Calculated properties

Task: estimate the HSE result for Te1 Zr3(110) surface (space group P4/mmm, #123) (slab thickness = 10.5 Å) (remark: doubtful: it includes the strain energy of another functional's geometry).
Answer: surface energy 1.40 J/m²

Task: estimate the SevenNet-0+D3(BJ) (machine-learned potential) result for Cl6 La1 Na3(11-20) surface (space group R-3, #148) (slab thickness = 10.5 Å).
Answer: surface energy 0.37 J/m²

Q: What does DFT-LDA give for Ag2 Ge1 K2 Se4(010) surface (space group Fddd, #70) (slab thickness = 10.2 Å) (remark: doubtful: it includes the strain energy of another functional's geometry)?
A: The surface energy is 0.27 J/m².

Task: estimate the GGA-PBEsol result for Ag1 Cs1 Se3 U1(110) surface (space group Cmcm, #63) (slab thickness = 8.1 Å).
Answer: surface energy 0.51 J/m²

Q: What does rMS-RPBEl give for As1 K1 Rb2(0001) surface (space group P6<sub>3</sub>/mmc, #194) (slab thickness = 10.7 Å) (remark: doubtful: it includes the strain energy of another functional's geometry)?
A: The surface energy is 0.09 J/m².

Q: What does GGA-PBEsol give for Cs2 I6 Th1(0001) surface (space group P-3m1, #164) (slab thickness = 13.7 Å)?
A: The surface energy is 0.04 J/m².

Task: estimate the HISS+SOC result for Nb2 Ta1(001) surface (space group I4/mmm, #139) (slab thickness = 9.8 Å) (remark: doubtful: it includes the strain energy of another functional's geometry).
Answer: surface energy 2.53 J/m²

Task: estimate the DFT-LDA result for Al1 Ni3 U2(10-10) surface (space group P6<sub>3</sub>/mmc, #194) (slab thickness = 4.5 Å) (remark: doubtful: it includes the strain energy of another functional's geometry).
Answer: surface energy 2.30 J/m²

Task: estimate the r²SCAN result for the (11-20) surface of MgCd2HgTe4 (space group P3m1) (6.9 Å film).
Answer: surface energy 0.25 J/m²

Task: estimate the PET-OMat-S (machine-learned potential) result for Al1 Ga2 Ru3(010) surface (space group Cmmm, #65) (slab thickness = 12.7 Å).
Answer: surface energy 1.60 J/m²

Task: estimate the PET-MAD-S 1.6 (machine-learned potential) result for Ag1 In2 Sc3(110) surface (space group P4/mmm, #123) (slab thickness = 4.7 Å).
Answer: surface energy 1.16 J/m²

Q: What does PET-OMAD-S (machine-learned potential) give for silver(I) nitrate(001) surface (space group P2<sub>1</sub>2<sub>1</sub>2, #18) (slab thickness = 20.4 Å)?
A: The surface energy is 0.21 J/m².

Q: What does r²SCAN give for Al1 Cu1 Ge1(110) surface (space group F-43m, #216) (slab thickness = 10.1 Å)?
A: The surface energy is 1.09 J/m².

Task: estimate the r²SCAN result for sodium carbide(010) surface (space group Immm, #71) (slab thickness = 13.5 Å).
Answer: surface energy 0.57 J/m²

Q: What does MACE-MPA-0 (machine-learned potential) give for Al2 Mg1 Pt5(100) surface (space group I4/mmm, #139) (slab thickness = 8.0 Å)?
A: The surface energy is 1.52 J/m².

Task: estimate the r²SCAN result for lanthanum platinum borocarbide(100) surface (space group I4/mmm, #139) (slab thickness = 3.8 Å).
Answer: surface energy 1.70 J/m²

Task: estimate the r²SCAN result for In1 Mg1 Sr3(001) surface (space group Cmcm, #63) (slab thickness = 8.7 Å).
Answer: surface energy 0.52 J/m²

Task: estimate the GGA-PBEsol result for the (010) surface of Hg2As3Br (space group C2/c) (9.3 Å film).
Answer: surface energy 0.75 J/m²

Q: What does DFT-LDA give for Mo3 Ti4(001) surface (space group C2/m, #12) (slab thickness = 10.4 Å) (remark: doubtful: it includes the strain energy of another functional's geometry)?
A: The surface energy is 2.80 J/m².

Q: What does GGA-PBEsol give for Pd1 Pt2 Ti2(100) surface (space group P4/mbm, #127) (slab thickness = 14.6 Å)?
A: The surface energy is 2.04 J/m².

Q: What does HSE give for Pt2 Te1(0001) surface (space group P6<sub>3</sub>/mmc, #194) (slab thickness = 8.7 Å) (remark: doubtful: it includes the strain energy of another functional's geometry)?
A: The surface energy is 1.88 J/m².

Task: estimate the PET-OMAD-S (machine-learned potential) result for the (100) surface of Au8Zn2Sn (space group C2/m) (14.1 Å film).
Answer: surface energy 1.12 J/m²

Task: estimate the DFT-LDA result for Co3 Fe2(0001) surface (space group R-3m, #166) (slab thickness = 8.1 Å).
Answer: surface energy 3.22 J/m²

Q: What does r²SCAN give for cobalt(II) chromate(110) surface (space group Cmcm, #63) (slab thickness = 13.4 Å) (remark: doubtful: the cell isn't fully relaxed)?
A: The surface energy is 1.62 J/m².